First-principles data

ordered Hf0.75Ti0.25S2 in P-4m2 | WC | direction-averaged hole mass mh (harmonic mean): 0.282 m_0
InGaAlN3 in Cmc2_1, at 10 GPa | GGA-PBE (remark: doubtful) | direction-averaged hole mass mh (harmonic mean): 0.618 m_0
ordered Al0.75In0.25N in Cm, +1.5% uniaxial strain along [010] | mBJ (remark: doubtful) | direction-averaged hole mass mh (harmonic mean): 1.716 m_0
SnSi3C4 in P-43m, +1.6% uniaxial strain along [111], other dimensions held | GFN1-xTB (tight binding) (remark: doubtful) | direction-averaged hole mass mh (harmonic mean): 1.034 m_0